First-principles data

Task: estimate the r2SCAN+rVV10 result for perovskite BaTiO3 with 1 La for Ba and 1 Na for Ba in 8 formula units (lowest arrangement found, stress-free, space group Cm) (remark: not checked against measurements).
Answer: effective CN of Na atoms 10.6, maximum deviation of sodium from its ideal crystallographic position 0.27 Å, average La bond length 2.711 Å, minimum La bond distance d_min 2.563 Å, effective CN of La atoms 11.5 and maximum deviation of lanthanum from its ideal crystallographic position 0.15 Å